Calculated properties

1. NiZrO$_{3}$ [R-3]: rMS-RPBEl total magnetic moment per atom 0.40 μ_B/atom
2. HfNbCrN$_{3}$ [C2/c]: HSE06 total magnetic moment per atom 0.52 μ_B/atom
3. L21 MnFe$_{2}$Si, biaxially strained by +1% in the (001) plane: r²SCAN total magnetic moment per atom 1.61 μ_B/atom [expt.: unstrained MnFe2Si (L2_1, Fm-3m): saturation moment per atom 0.44 μB]
4. Ag8Co [I4/mmm]: r²SCAN (remark: not the ground state) total magnetic moment per atom 0.22 μ_B/atom
5. tetragonal Sr$_{3}$Ru$_{2}$O$_{7}$, under +5.4% shear between [110] and [001]: PBEsol total magnetic moment per atom 0.29 μ_B/atom
6. FeSbO4 [I41md], +2.4% biaxial strain in the (001) plane: r2SCAN+rVV10 total magnetic moment per atom 0.00 μ_B/atom
7. LaCe$_{2}$In$_{2}$ [Imm2], [100] axis strained uniaxially by +1.6%: MS-PBEl total magnetic moment per atom 0.39 μ_B/atom
8. CaFeSn$_{2}$ [Cmcm]: PBEsol total magnetic moment per atom 0.00 μ_B/atom
9. TaMnIr2 [Pmmm], +1.5% biaxial strain in the (001) plane: r²SCAN (remark: not the ground state) total magnetic moment per atom 0.11 μ_B/atom
10. VSn$_{3}$S$_{7}$Se [P3m1], biaxially strained by -3% in the (0001) plane: HSE06+D3(BJ) total magnetic moment per atom 0.09 μ_B/atom
11. HNiOCl [Cm], spins parallel: BLYP total magnetic moment per atom 0.50 μ_B/atom
12. rutile VO$_{2}$ [P4$_{2}$/mnm], [110] axis strained uniaxially by +0.75%: r²SCAN total magnetic moment per atom 0.33 μ_B/atom